Cd$_5$S$_2$Te$_3$ (100) in Imm2, 6.6 Å thick film by r2SCAN → computed band gap 2.00 eV
Nb4W2Mo3 in P-3m1 by r2SCAN+SOC → computed band gap 0.00 eV
La2Pd2Cu in Immm, (100) surface, 6.8 Å film by PBEsol → computed band gap 0.00 eV
Sc$_2$BiO (100) in P4/nmm, 10.5 Å thick film by HSE06 → computed band gap 0.00 eV
TaNb$_2$O$_6$ (001) in P4$_2$/mnm, 4.4 Å thick film by HSE06 → computed band gap 0.00 eV
Y$_6$In$_2$C (111) in Fm$\bar{3}$m, 16.8 Å thick film by HSE06 → computed band gap 0.00 eV
ScAlO3 in P21/m, (010) surface, 6.5 Å film by HSE12s → computed band gap 5.11 eV
ZrCo4P2 in P42/mnm, (001) surface, 3.5 Å film by HSE06 (remark: doubtful) → computed band gap 0.32 eV
CdSnPAs in I2$_1$2$_1$2$_1$ by LDA → computed band gap 0.00 eV
Pb$_3$SeTe$_2$ in C2/c by r2SCAN+rVV10 → computed band gap 0.86 eV
BeCd$_4$Se$_4$S in I$\bar{4}$ by PBEsol → computed band gap 1.06 eV
Ca$_2$SnTe$_3$ (11$\bar{2}$0) in P$\bar{3}$m1, 4.5 Å thick film by GW (G0W0 from r2SCAN) → computed band gap 3.94 eV
Ca$_4$S$_3$ (10$\bar{1}$1) in R$\bar{3}$m, 3.4 Å thick film by HSE06 → computed band gap 0.00 eV
YScAuAg, (110) film, about 10 Å thick by HSE06 → computed band gap 0.00 eV
Ba$_2$SrPbO$_5$ in P$\bar{4}$2m by HSE06 → computed band gap 1.79 eV
Y$_6$GeTe$_3$Se$_2$ (010) in C2/m, 18.6 Å thick film by HSE12s → computed band gap 0.00 eV